Q: What does a dielectric-dependent hybrid+SOC give for BaSnO3/SrZr0.5Ge0.5O3 on Ca0.5Pb0.5Hf0.25Sn0.75O3(001) (remark: this method failed a lab check: barrier for electrons)?
A: The conduction band step from BaSnO3 to SrZr0.5Ge0.5O3 is 3.244 eV.

Q: What does r²SCAN with HSE06 band edges give for ZrO2 with a Pt3Be overlayer (remark: a learned potential made the glass; doubtful)?
A: The EF − Ev at the interface is 2.947 eV.

Q: What does r²SCAN+rVV10 give for P4/nbm BaAl2Te4(100) on P63mc CdSe(10-10)?
A: The interface separation energy is 0.29 J/m2, the minimum interfacial distance is 2.95 Å and the interface dipole is -0.33 eV.

Task: estimate the r²SCAN with hybrid band edges result for amorphous TiO2 on GaN(0001) (remark: a learned potential made the glass; this method failed its lab check).
Answer: VBO (hole barrier) 0.94 eV and internal photoemission barrier 3.71 eV
Experiment gives the interface of GaN with TiO2 a valence band offset of 0.09 eV (GaN's edge is the higher, oxidised Ti film, XPS).

Q: What does DFT-r2SCAN give for phosphorus substituted for germanium or silicon at the interface of Si0.5Ge0.5 grown on Si(110) (at a coverage of 1.19 × 10¹⁴ atoms cm⁻²) (remark: the alloy is an ordered stand-in)?
A: The segregation energy from bulk Si is 0.00 eV, the segregation energy E_seg from the Si0.5Ge0.5 interior is -0.03 eV and the solute partitioning energy from silicon into Si0.5Ge0.5 is 0.03 eV.

Task: estimate the r²SCAN+rVV10 result for CuZn (110) on top of Y2Si2O7 (110) (remark: this method failed a lab check: a work of adhesion's change between two substrates).
Answer: work of interfacial separation per unit area 0.82 J/m2, interfacial work of adhesion (bounded above by 2γ of the metal) 0.82 J/m2 and contact angle (CA) 119 deg

Task: estimate the HSE06+SOC result for a Si1−xGex (x = 0.21875)/Si1−xGex (x = 0.75) heterostructure, pseudomorphic on Si0.5Ge0.5(001).
Answer: conduction band step from Si0.78125Ge0.21875 to Si0.25Ge0.75 0.404 eV, valence band step from Si0.25Ge0.75 to Si0.78125Ge0.21875 -0.426 eV, calculated energy gap of Si0.78125Ge0.21875 0.870 eV and calculated energy gap of Si0.25Ge0.75 0.848 eV

Task: estimate the DFT-HSE06 result for cubic GaP (110) covered by cubic AlAs (110).
Answer: valence band step from GaP to AlAs 0.10 eV

Task: estimate the DFT-r2SCAN result for the interface between Si0.9B0.1O1.95 and 3C-SiC (remark: a learned potential made the glass; this method failed its lab check).
Answer: gate dielectric density 2.232 g/cc and electronic dielectric constant of the gate insulator 2.149

Q: What does r²SCAN+rVV10 give for a tetragonal AlGaAs2 (100) [zincblende (110)]/zinc-blende BeTe (110) junction?
A: The interface separation work (W_sep) is 1.54 J/m2, the minimum distance across the interface is 2.22 Å and the interface dipole is 0.08 eV.

Task: estimate the r²SCAN+rVV10 result for a PbFCl-type CaHBr (001)/perovskite GdGaO3 (001) junction.
Answer: interface separation energy 0.38 J/m2, minimum interfacial distance 3.08 Å and interface dipole -0.58 eV

Task: estimate the HSE06+SOC result for an In0.1875Al0.0625Ga0.75N/GaN heterostructure, pseudomorphic on GaN(0001) (remark: this method failed a lab check: barrier for holes).
Answer: valence band step from GaN to In0.1875Al0.0625Ga0.75N 0.152 eV